Computed values

crystal & symmetry & case & functional & result \\
\hline
KAgSe & P4/nmm & start: HSE06 & G₀W₀@HSE06 & minimum direct energy gap E$_{g}$ from HSE06-based G₀W₀ 1.92 eV; E$_{g}$^dir − E$_{g}$ (HSE06+G0W0) 0.00 eV \\
NaAu3Tl2As2 & R3m & no spin & r2SCAN+rVV10 & average volume per atom 24.0 A^3/atom \\
Cr$_{4}$CoAs$_{4}$ & I4/m & - & PBEsol & E$_{form}$ -0.19 eV atom⁻¹ \\
CsRbO & C2/m & gap: HSE06, wavelength: 589, thickness: 500 & an independent-particle absorption spectrum with spin-orbit coupling (r2SCAN, with HSE06's shift) & computed absorption onset relative to the band gap with spin–orbit coupling 0.55 eV; refractive index n at 589 nm (with SOC) 2.07; Δn (589 nm, with SOC) 0.101 \\